| crystal | system | theory | remark | result |
|---|---|---|---|---|
| single Ag atom on freestanding 1T-HfS2 monolayer with one S vacancy in the top S layer | where it lands from below | r2SCAN+rVV10 | this method missed its lab check | height above the mid-plane of the sheet -2.86 angstrom |
| individual K atom on a free-standing 1H-MoS2 monolayer in which O occupies one S site of the upper S plane | where it lands from below | r2SCAN+rVV10 | this method missed its lab check | height above the mid-plane of the sheet -4.05 angstrom |
| one Ir atom on free-standing monolayer 1T-HfSe2 with one Se vacancy in the upper face | where it lands from below | r2SCAN+rVV10 | this method missed its lab check | height above the mid-plane of the sheet -1.16 angstrom |
| one rhenium atom on a suspended hexagonal BN single layer with one nitrogen monovacancy | at the transition state for passing through | r2SCAN+rVV10 | - | height above the mid-plane of the sheet 0.87 angstrom; atoms-in-molecules (AIM) charge on Re 0.34 e; local magnetic moment on the Re atom from Hirshfeld partitioning 1.09 μB; net spin moment 2 μB; shortest Re–B distance d_min 1.93 angstrom; shortest Re–N distance d_min 1.94 angstrom |
| lone gold atom on a free-standing one-layer GaSe membrane with one missing Se atom in the top face | at the transition state for passing through | r2SCAN+rVV10 | the highest hop lies on one face, not in the crossing | height above the mid-plane of the sheet -3.68 angstrom; atoms-in-molecules (AIM) charge on Au 0.06 e; local magnetic moment on the Au atom from Hirshfeld partitioning 0.01 μB; net spin moment 1 μB; shortest Au–Se distance d_min 2.45 angstrom; shortest Au–Ga distance d_min 2.67 angstrom |
| one Ag atom on free-standing monolayer 1H-MoS2 with O in place of one S of the upper face | where it lands from below | r2SCAN+rVV10 | this method missed its lab check | height above the mid-plane of the sheet -3.58 angstrom |
| lone ruthenium atom on a free-standing one-layer GaSe membrane with one missing Se atom in the top face | where it lands from below | r2SCAN+rVV10 | this method missed its lab check | height above the mid-plane of the sheet -3.85 angstrom |
| one Ru atom on free-standing monolayer 1H-WS2 with one S vacancy in the upper face | at the transition state for passing through | r2SCAN+rVV10 | - | height above the mid-plane of the sheet -0.55 angstrom; atoms-in-molecules (AIM) charge on Ru 0.00 e; local magnetic moment on the Ru atom from Hirshfeld partitioning 0.49 μB; net spin moment 2 μB; shortest Ru–W distance d_min 2.20 angstrom; shortest Ru–S distance d_min 2.25 angstrom |